crystal & space group & theory & modulus of rigidity [GPa] & tensile modulus [GPa] & Poisson's ratio (μ) & mass density [g/cm^3] & bulk modulus B [GPa] & universal anisotropy & measured \\
\hline
Pd2Ag2Al & I4/mmm & r2SCAN & 47.3 & 127 & 0.34 & 9.76 & 135 & 0.76 & - \\
AgAl4 & R-3m & r2SCAN & 42.8 & 112 & 0.31 & 4.43 & 98.1 & 0.12 & - \\
Ta2RhCu & #99 & r2SCAN & 58.1 & 161 & 0.38 & 14.2 & 226 & 6.2 & - \\
PbTa2V2O11 & #166 & r2SCAN & 41.8 & 111 & 0.33 & 5.83 & 105 & 0.47 & - \\
Mg4Pd2AgAu & #166 & r2SCAN & 32.6 & 87.5 & 0.34 & 7.65 & 92.0 & 2.8 & - \\
BaSiB2Se6 & #1 & r2SCAN & 25.3 & 63.0 & 0.25 & 4.80 & 40.9 & 1.2 & - \\
PdPtCuIn & #119 & r2SCAN & 56.3 & 152 & 0.35 & 13 & 172 & 0.65 & - \\
ScMoAl & Amm2 & r2SCAN & 59.6 & 154 & 0.30 & 5.17 & 125 & 0.21 & - \\
SrZrPd6 & #123 & r2SCAN & 51.9 & 136 & 0.31 & 9.82 & 122 & 0.18 & - \\
WRu3 & #59 & r2SCAN & 173 & 442 & 0.28 & 14.4 & 333 & 0.03 & - \\
ScZr2Ru3 & P4/mmm & r2SCAN & 85.7 & 222 & 0.29 & 8.63 & 179 & 0.50 & - \\
La8CoRuPt2 & P2/m & r2SCAN & 8.0 & 21.6 & 0.34 & 7.05 & 9.5 & 18 & - \\
rammelsbergite (nickel diarsenide) & #58 & r2SCAN & 67.5 & 172 & 0.27 & 7.10 & 124 & 1.0 & density 7.1 g/cm³ (rammelsbergite) \\
BaCuP2O7 & #2 & r2SCAN & 32.9 & 84.6 & 0.28 & 4.36 & 56.6 & 1.8 & - \\
Al7C3N3 & #186 & r2SCAN & 114 & 283 & 0.24 & 3.08 & 181 & 0.22 & density 3.046 g/cm³ \\
V5Si3N & #193 & r2SCAN & 140 & 346 & 0.23 & 5.52 & 215 & 0.03 & - \\
CoPdAs4 & P2/m & r2SCAN & 73.4 & 185 & 0.26 & 7.55 & 128 & 1.4 & - \\
Heusler UAu2In & - & r2SCAN & 23.7 & 65.9 & 0.39 & 14.1 & 102 & 0.10 & - \\
Pd4Zn2InSn & P4/mmm & r2SCAN & 28.8 & 81.0 & 0.41 & 10.4 & 146 & 4.3 & - \\
Ag5Ge2O6 & #162 & r2SCAN & 48.8 & 133 & 0.36 & 8.01 & 157 & 2.4 & - \\
Sc2Te5O13 & #2 & r2SCAN+rVV10 & 38.8 & 94.2 & 0.21 & 5.56 & 52.9 & 0.87 & - \\
SrYPd2 & P4/mmm & r2SCAN & 25.8 & 67.8 & 0.31 & 6.87 & 61.1 & 0.38 & - \\
La3AlO & Pm-3m & r2SCAN+rVV10 & 42.3 & 106 & 0.26 & 6.04 & 73.0 & 0.06 & - \\
MgZn2Ga3 & #65 & r2SCAN & 17.2 & 47.5 & 0.38 & 6.09 & 66.7 & 1.9 & - \\